[r²SCAN+rVV10] TaN (tantalum mononitride) [P6_3/mmc]: N(E) within ~0.2 eV of E_F = 0.237 states/eV per atom
[WC] Mn2Co2N (manganese cobalt nitride) [P4/mmm], (110) in-plane biaxial strain of +2%: net magnetization = 1.31 μB per atom
[DFT-r2SCAN] HfO8Si2Zr [C222], uniaxial strain ε = +1% along [100]: lowest ω_opt(Γ) (< 0 if imaginary) = 95.92 cm-1
[BLYP] FeMn2SnO6 [R3] (remark: not the ground state): volume = 11.5 Å³ per atom
[DFT-PBEsol] 24R-SiC [R3m], -1.5% biaxial strain in the (0001) plane: cell parameter a = 3.035 Å, c-axis length = 60.64 Å, theoretical density = 3.304 g/cc, average nearest-neighbor distance = 1.866 Å, minimum first-shell distance around C = 1.865 Å, d_max from C to its first coordination shell = 1.890 Å [experimental value: unstrained SiC (21R, R3m): a = 3.08, c = 52.89 Å; unstrained SiC (moissanite (hexagonal), P63mc): density 3.2 g/cm³]
[PET-OMat-S (machine-learned potential)] GeNi2Pd2Si3 [Pm]: enthalpy of formation = -0.44 eV/atom
[SevenNet-l3i5 (machine-learned potential)] MnZnO2 (manganese zinc oxide) [P3m1], (0001) in-plane biaxial strain of -1.5%: volume = 13.0 Å³ per atom
[MACE-MPA-0+D3(BJ) (machine-learned potential)] HfGeO4 (hafnium germanate) [Cmmm] (remark: without LO-TO splitting): highest-frequency Γ mode without LO–TO splitting = 781 cm-1